Calculated properties

Compound, Case, Theory, Remark, Thermochemical threshold energy at 0 K [eV]
gas-phase DEA channel SnCl4(OH2) + e⁻ → SnCl4⁻ + H2O, -, ωB97M-V//ωB97X-D3(BJ), not checked against measurements, -2.15
the gas-phase dissociative ionization e⁻ + SiH2(OtBu) → SiH2⁺ + OtBu + 2 e⁻, -, CCSD(T)//ωB97X-D3(BJ), not checked against measurements, 12.90
VBr2 + Br⁺ + 2e⁻ channel in the electron ionization of gas-phase VBr3, -, ωB97M-V//ωB97X-D3(BJ), not checked against measurements, 14.35
gas-phase dissociative ionization e⁻ + SiH3Me → SiH2Me + H⁺ + 2 e⁻, -, PBE0-D3(BJ)//ωB97X-D3(BJ), not checked against measurements, 17.37
dissociative ionization of gas-phase OsH2 by electron impact to give OsH⁺ + H + 2e⁻, -, r²SCAN-D4//ωB97X-D3(BJ), not checked against measurements, 11.18
"I⁻ formation from gaseous SiOI by electron-induced ion-pair dissociation, leaving SiO⁺", -, ωB97M-V//ωB97X-D3(BJ), not checked against measurements, 8.93
the gas-phase ion-pair formation e⁻ + OsI4 → OsI3⁺ + I⁻ + e⁻, -, ωB97M-V//ωB97X-D3(BJ), not checked against measurements, 7.17
gas-phase dissociative ionization e⁻ + HfCp2Br → HfCp2 + Br⁺ + 2 e⁻, -, PBE0-D3(BJ)//ωB97X-D3(BJ), not checked against measurements; a ground state's spin is unsure, 16.50
"O⁻ formation from gaseous AsOBr2 by electron-induced ion-pair dissociation, leaving AsBr2⁺", -, r²SCAN-D4//ωB97X-D3(BJ), not checked against measurements, 10.47
the gas-phase dissociative ionization e⁻ + SeMe(SiH3) → Se(SiH3) + CH3⁺ + 2 e⁻, -, r²SCAN-D4//ωB97X-D3(BJ), not checked against measurements, 12.61
gas-phase dissociative electron attachment e⁻ + LaMeCl2 → LaMeCl⁻ + Cl, -, B2GP-PLYP-D3(BJ)//ωB97X-D3(BJ), not checked against measurements, 4.22
gas-phase EI fragmentation pathway Ru(CO)3(N2) + e⁻ → [Ru(CO)2(N2)]⁺ + CO + 2e⁻, -, ωB97M-V//ωB97X-D3(BJ), "not checked against measurements; unsure, as CCSD(T) disagrees", 8.57
process SeCl(g) + e⁻ → Se(g) + Cl⁺(g) + 2e⁻, -, B2GP-PLYP-D3(BJ)//ωB97X-D3(BJ), not checked against measurements, 15.50
dissociative electron attachment to gas-phase InHFCl yielding F⁻ and InHCl, -, PBE0-D3(BJ)//ωB97X-D3(BJ), not checked against measurements, 1.40
gas-phase dissociative electron attachment e⁻ + disilazane → NSi2H6⁻ + H, -, ωB97M-V//ωB97X-D3(BJ), not checked against measurements, 1.69
gas-phase dissociative ionization e⁻ + ScCp3 → ScCp2 + Cp⁺ + 2 e⁻, -, PBE0-D3(BJ)//ωB97X-D3(BJ), not checked against measurements, 11.15
dissociative electron attachment to gas-phase RuCl2 yielding Cl⁻ and RuCl, -, CCSD(T)//ωB97X-D3(BJ), not checked against measurements, 0.53
gas-phase EI fragmentation pathway Mo(C6H6)(CO)2 + e⁻ → [Mo(C6H6)(CO)]⁺ + CO + 2e⁻, -, ωB97M-V//ωB97X-D3(BJ), not checked against measurements; far from the other functionals, 8.15
the gas-phase dissociative electron attachment e⁻ + WCl2(NH2) → WCl2 + NH2⁻, -, PBE0-D3(BJ)//ωB97X-D3(BJ), not checked against measurements; a ground state's spin is unsure, 3.69
dissociative electron attachment to gas-phase MoSCl2 yielding Cl⁻ and MoSCl, -, PBE0-D3(BJ)//ωB97X-D3(BJ), not checked against measurements, 0.59
"dissociative attachment (e + OsO → Os + O⁻, gas phase)", -, ωB97M-V//ωB97X-D3(BJ), not checked against measurements; a ground state's spin is unsure; spin-contaminated; lacks the spin-orbit correction, 3.27
gas-phase dissociative ionization e⁻ + CH2Ph → C7H6⁺ (SMILES [CH]c1ccccc1) + H + 2 e⁻, parent molecule: benzyl radical, r²SCAN-D4//ωB97X-D3(BJ), not checked against measurements, 12.06
dissociative electron attachment to gas-phase AgCl(CO) yielding Cl⁻ and Ag(CO), -, r²SCAN-D4//ωB97X-D3(BJ), not checked against measurements, 0.82
PHBr + H⁺ + 2e⁻ channel in the electron ionization of gas-phase PH2Br, -, r²SCAN-D4//ωB97X-D3(BJ), not checked against measurements, 16.71